With PBE, we obtain for a neutral Pd-on-Pt antisite (Pd_Pt) in Pt₂Pd (P-3m1, trigonal) (periodic cell with 27 atoms) (remark: doubtful) an average DOS within approximately ±0.4 eV of the Fermi level of 1.575 states/eV per atom.
Calculations on a neutral S monovacancy (V_S) (site 2 of 3) in a sheet of ZrSSe (24-atom supercell, elemental reference states) with MACE-MPA-0 (machine-learned potential) yield a formation energy E_f of 2.3 eV.